First-principles data

crystal & symmetry & case & theory & result \\
\hline
orthorhombic perovskite PZO & Pbam & vanadium-for-Pb substitution, 4h Wyckoff site, 8 O neighbours, mean distance 2.73 Å & DFT (r2SCAN) & minimum V–O interatomic distance in charge state +3 1.61 Å; V dopant offset from the lattice site at q = +3 1.02 Å; minimum V–O interatomic distance in charge state +2 1.81 Å; V dopant offset from the lattice site at q = +2 0.61 Å; minimum V–O interatomic distance in charge state +1 1.94 Å; V dopant offset from the lattice site at q = +1 0.55 Å \\
YAG (YAG) & Ia3̄d & vanadium-for-Al substitution, substitutional site 16a, coordination number 6 with O ligands, mean bond length at the site 1.92 Å & hybrid DFT (HSE06) & minimum V–O interatomic distance in charge state +2 1.87 Å; V dopant offset from the lattice site at q = +2 0.00 Å; minimum V–O interatomic distance in charge state +1 1.92 Å; V dopant offset from the lattice site at q = +1 0.00 Å; minimum V–O interatomic distance in charge state 0 1.99 Å; V dopant offset from the lattice site at q = 0 0.00 Å \\
ferroelectric LiNbO3 & R3c & vanadium (V, which isn't a vacancy) on Nb's site & DFT (r2SCAN) & minimum V–O interatomic distance in charge state -3 1.98 Å; V dopant offset from the lattice site at q = -3 0.15 Å \\
hafnon (hafnium silicate) & - & vanadium-for-Si substitution & DD-RSH-CAM & minimum V–O interatomic distance in charge state +1 1.66 Å; V dopant offset from the lattice site at q = +1 0.00 Å; minimum V–O interatomic distance in charge state 0 1.74 Å; V dopant offset from the lattice site at q = 0 0.00 Å; minimum V–O interatomic distance in charge state -1 1.82 Å; V dopant offset from the lattice site at q = -1 0.00 Å \\